First-principles data

crystal & space group & system & theory & remark & result \\
\hline
zincblende Si₀.₅Ge₀.₅ & F4̄3m & complex of H at an interstitial site and Sn replacing Ge, an ordered alloy, charge 0, spin 1/2, about C3v symmetry, nucleus: H with 1 Si at 1.56 Å, part of the defect, 4.41 Å from the atom with the most spin & DD-PBE0 on HSE06 geometries & this charge is never the stable one; sensitive to the k-mesh; rough, as it's sensitive to the k-mesh & isotropic hyperfine constant a of the ¹H nucleus 76.1 MHz; axial component b of the ¹H hyperfine tensor (with A∥ = a + 2b) 0.09 MHz \\
HfZrO4 & Pc & W on Hf's site next to interstitial H, polar orthorhombic phase, Hf and Zr in alternate (001) planes, charge +1, spin 1, about C1 symmetry, nucleus: H with 1 O at 0.97 Å, 1 W at 2.41 Å and 1 Zr at 2.41 Å, part of the defect, 2.41 Å from the atom with the most spin & DD-PBE0 on HSE06 geometries & - & isotropic hyperfine constant a of the ¹H nucleus 5.69 MHz; axial component b of the ¹H hyperfine tensor (with A∥ = a + 2b) 4.60 MHz; atomic spin population (Voronoi partitioning) 0.017 electrons \\
beta-Ga₂O₃ & - & complex of H at an interstitial site and Be replacing Ga, charge +1, spin 1/2, on the Ga site with 4 O at a mean 1.84 Å, about C1 symmetry, nucleus: H with 1 O at 0.97 Å, part of the defect, 3.14 Å from the atom with the most spin & DD-PBE0 on HSE06 geometries & - & isotropic hyperfine constant a of the ¹H nucleus -0.47 MHz; axial component b of the ¹H hyperfine tensor (with A∥ = a + 2b) 2.00 MHz; atomic spin population (Voronoi partitioning) 0.001 electrons \\
rutile (TiO₂) & - & complex of H at an interstitial site and Ga replacing Ti, charge -1, spin 1/2, about C1 symmetry, nucleus: H with 1 O at 0.98 Å, part of the defect, 5.62 Å from the atom with the most spin & PBEsol on HSE06 geometries & - & isotropic hyperfine constant a of the ¹H nucleus 0.00 MHz; axial component b of the ¹H hyperfine tensor (with A∥ = a + 2b) 0.26 MHz; atomic spin population (Voronoi partitioning) 0.000 electrons \\
m-ZrO₂ & - & complex of H at an interstitial site and La replacing Zr, charge +1, spin 1/2, about C1 symmetry, nucleus: H with 1 O at 0.98 Å, 1 Zr at 2.34 Å and 1 La at 2.86 Å, part of the defect, 3.98 Å from the atom with the most spin & HSE06 hybrid DFT & a lower, rearranged state exists & isotropic hyperfine constant a of the ¹H nucleus -0.02 MHz; axial component b of the ¹H hyperfine tensor (with A∥ = a + 2b) 0.86 MHz; atomic spin population (Voronoi partitioning) 0.000 electrons \\